Formula; Symmetry; Method; Result
AgAuSe; C2/m, No. 12; r2SCANh; formation energy from the elements -0.16 eV per atom
Ca2Mg9Rh4; I4/mmm, No. 139; DFT-r2SCAN; atomic volume 19.1 Å^3/atom
FeIrSn; F-43m, No. 216; DFT-r2SCAN; atomic volume 18.5 Å^3/atom
NaPt; R-3m, No. 166; DFT-r2SCAN; "mass density 10.97 g/cm^3; signed distance to the hull of all other phases (positive above) 101 meV atom⁻¹; cohesion energy 3.61 eV per atom; DOS at the Fermi level 0.32 per eV per atom"
AlMg6SbTe7Zn; Pmn21, No. 31; DFT-HSE06; theoretical direct gap E_g^dir 2.35 eV
Nb2V2N5; I41/a; DFT-r2SCAN; "mass density 6.38 g/cm^3; signed distance to the hull of all other phases (positive above) 84 meV atom⁻¹; cohesion energy 6.28 eV per atom; DOS at the Fermi level 0.11 per eV per atom"
N5Nb4; I4/m, No. 87; DFT-r2SCAN; "mass density 7.24 g/cm^3; signed distance to the hull of all other phases (positive above) 26 meV atom⁻¹; cohesion energy 6.75 eV per atom; DOS at the Fermi level 0.20 per eV per atom"
CoMn7O8; F-43m, No. 216; DFT-r2SCAN; formation energy from the elements -1.81 eV per atom